Computed values

compound & space group & system & method & result \\
\hline
Nb1 O10 Sb1 Ta2 & Pmm2, No. 25 & - & GGA-PBEsol & computed band gap 0.92 eV \\
C3 Ge1 Si4 & Amm2, No. 38 & uniaxial strain ε = +1.6% along [010] & LAK & density of states within about 0.2 eV of the Fermi level 0.091 states/eV per atom \\